Within DFT-HSE06, a Zn vacancy defect (VZn) in CdZn7Se8 (F-43m) (Wyckoff 4b, (x, y, z) = (0.5, 0.5, 0.5)) (remark: further charges may be stable) is found to have a trap level Et − Ev (−/2+) of 0.52 eV, a trap depth Ec − Et (−/2+) of 1.69 eV, a trap level Et − Ev (2−/−) of 0.63 eV and a trap depth Ec − Et (2−/−) of 1.58 eV.